With SevenNet-0+D3(BJ) (machine-learned potential), we obtain for BaO₆SnSrTi (F4̄3m) (remark: doubtful: the cell and its end members may not have kept one structure) an E_mix (ref. Ba₂SnTiO₆ and Sr₂SnTiO₆, both Fm3̄m) of 6.258 meV/atom.